compound & space group & system & functional & remark & result & experiment \\
\hline
V4Mo2O13 & C2/m & - & r²SCAN+U & - & bulk modulus 168 GPa & - \\
Hf2PSe2 & R-3m & - & r²SCAN+rVV10 & - & bulk modulus 51 GPa & - \\
Ag$_{3}$AuS$_{2}$ & R-3m & - & r2SCAN meta-GGA & - & density 6.35 g/cm³; energy above competing phases 42 meV/atom; cohesive energy 3.08 eV/atom & Ag3AuS2 (uytenbogaardtite, R-3c): density = 8.45 g/cm³ (calculated from cell, X-ray) \\
Ba3CrO5 & I4/mcm & - & r2SCAN meta-GGA & - & largest atomic moment 1.46 μB; magnetisation 0.00 T; lead of parallel spins over the best other order -2 meV per magnetic atom & - \\
LiB$_{6}$ & Pm-3m & - & r2SCAN meta-GGA & - & volume 10.1 Å³/atom & - \\
SbTeS5 & P1 & - & r²SCAN+rVV10 & - & density 3.34 g/cm³; energy above competing phases 106 meV/atom; cohesive energy 2.96 eV/atom & - \\
Al8 In3 Nd1 Sb12 & P1 & (101) slab & r2SCAN meta-GGA & - & surface energy 0.53 J/m2 & - \\
BiCrSb$_{14}$Te$_{24}$ & Cm & - & r²SCAN+rVV10 & - & formation energy -0.16 eV/atom & - \\
CuIn$_{2}$PSe$_{2}$ & I-4m2 & - & the study of doping limits (r²SCAN, against HSE06's band edges) & - & n-type doping limit below the conduction-band bottom -0.23 eV; p-type doping limit above the valence-band top 0.38 eV; lower doping limit -0.23 eV & - \\
TiSe$_{3}$ & P2$_{1}$/m & (10-3) slab & r²SCAN+D4 & - & surface energy 0.24 J/m2 & - \\
Cu$_{8}$Ge$_{7}$SiO$_{8}$N$_{8}$ & Cm & - & r²SCANh & - & net magnetic moment 0.00 μB/atom & - \\
CdAs$_{2}$ & I4$_{1}$22 & (110) slab & HSE06, as a correction to r²SCAN+rVV10 & about 0.7 eV more on a face of like energy & ionisation energy by HSE06 4.51 eV; electron affinity by HSE06 at the most stable face 3.58 eV & - \\
Ni$_{16}$Ti$_{7}$SbO$_{32}$ & P-43m & - & DFT (PBEsol) & - & net magnetic moment 0.00 μB/atom & - \\
rock-salt CdO & - & substitutional fluorine on the oxygen site & the study of a defect (r²SCAN, against HSE06's band edges) & - & defect's formation energy in mid-gap, under the growth that favours it -1.44 eV & - \\
YMoN3 & C2/c & start: r²SCAN & GW (G0W0 from r²SCAN) & - & calculated band gap 3.13 eV & - \\
perovskite LaRhO$_{3}$ & - & - & r2SCAN meta-GGA & - & bulk modulus 191 GPa & - \\
Li$_{2}$MgCdP$_{2}$ & P-4m2 & (100) slab & the study of adsorption in HSE06+D4 (starting from r²SCAN+rVV10's structures) & - & adsorption energy of CO by HSE06+D4 -0.41 eV & - \\
SmRh$_{2}$Zn$_{3}$ & P6/mmm & - & r²SCAN+rVV10 & - & density 9.22 g/cm³; energy above competing phases -1 meV/atom; states at Fermi level 0.53 per eV per atom & - \\
Ag$_{2}$(ClO$_{4}$)(SCN) & C2/c & interstitial lithium atom & r²SCAN, against HSE06's band edges & - & defect's donor level, below the conduction-band bottom 1.91 eV; defect's acceptor level, above the valence-band top 2.14 eV; defect's deepest level, from the nearer band edge 1.91 eV & - \\
SnGeO$_{4}$ & P-42$_{1}$m & - & r2SCAN meta-GGA & - & volume 10.7 Å³/atom & - \\
Y2Ti3O9 & Pnma & neutral O vacancy & r2SCAN meta-GGA & - & change of the net moment by a vacancy 0.00 μB & - \\
V$_{20}$GaSi$_{4}$C$_{7}$ & Cmm2 & - & r2SCAN meta-GGA & - & bulk modulus 242 GPa & - \\
jacutingaite (HgPt$_{2}$Se$_{3}$) & - & - & r²SCAN+rVV10 & - & net magnetic moment 0.00 μB/atom & - \\
La$_{3}$Lu$_{2}$Ga$_{3}$O$_{12}$ & Ia-3d & - & the study of doping limits (r²SCAN, against HSE06's band edges) & - & n-type doping limit below the conduction-band bottom 0.02 eV; p-type doping limit above the valence-band top 0.77 eV & - \\
Rb$_{3}$K$_{3}$Zn$_{4}$Sn$_{3}$Se$_{13}$ & R3m & - & r²SCAN+rVV10 & - & formation energy -0.94 eV/atom & - \\
Sn$_{2}$P$_{2}$Se$_{6}$ & Pc & - & r²SCAN+rVV10 & - & bulk modulus 22 GPa & - \\
Cs$_{12}$Au$_{6}$Sn & Im-3 & - & r2SCAN meta-GGA & - & net magnetic moment 0.00 μB/atom & - \\
Sn3SbSe6 & P21/m & - & r²SCAN+rVV10 & - & bulk modulus 28 GPa & - \\
K$_{3}$SbSe$_{4}$ & R3c & - & r²SCAN+rVV10 & - & shear modulus 6 GPa; Young's modulus 17 GPa & - \\
BaNi$_{2}$Sn$_{2}$ & C2/m & - & r²SCAN+rVV10 & - & calculated band gap 0.00 eV & - \\
CuNiMnO$_{4}$ & Imma & - & r²SCAN+U & - & volume 10.2 Å³/atom & - \\
ZrNi$_{3}$Si$_{2}$ & C2/m & (11-3) slab & r2SCAN meta-GGA & on (11−3), with the saddle 0.83 eV below the gas & barrier to splitting gaseous H2S in r2SCAN 0.00 eV & - \\